amorphous In-Zn mixed oxide with a molar In-to-Zn ratio of 1:2, metal atom (of those within 4 Å) whose 1s level changes most at interstitial H (charge +1) | HSE06 on r²SCAN geometries (remark: such values missed their lab check; a learned potential made the glass; some sites aren't minima in HSE06; some sites include a lasting rearrangement of the glass) | mean absolute ⁶⁷Zn quadrupolar coupling constant C_Q over 21 sites where that atom is Zn 23.8 MHz | minimum magnitude of the ⁶⁷Zn quadrupolar coupling constant C_Q over 21 sites where that atom is Zn 8.5 MHz | unsigned ⁶⁷Zn QCC (C_Q), max. over 21 Zn sites 52.2 MHz | 1σ scatter of absolute ⁶⁷Zn C_Q values over 21 sites occupied by Zn 10.0 MHz | ⁶⁷Zn NQCC magnitude abs(C_Q), averaged over the 17 sites where it is bonded to 4 O 22.5 MHz | ⁶⁷Zn NQCC magnitude abs(C_Q), averaged over the 3 sites where it is bonded to 5 O 22.2 MHz
amorphous phase of In-Ga-Zn-O with 3:1:1 cation stoichiometry, metal atom (of those within 4 Å) whose 1s level changes most at interstitial H (charge +1) | LAK on r²SCAN geometries (remark: such values missed their lab check; a learned potential made the glass; some sites include a lasting rearrangement of the glass) | mean absolute ⁶⁷Zn quadrupolar coupling constant C_Q over 6 sites where that atom is Zn 34.5 MHz | minimum magnitude of the ⁶⁷Zn quadrupolar coupling constant C_Q over 6 sites where that atom is Zn 16.8 MHz | unsigned ⁶⁷Zn QCC (C_Q), max. over 6 Zn sites 49.1 MHz | 1σ scatter of absolute ⁶⁷Zn C_Q values over 6 sites occupied by Zn 11.0 MHz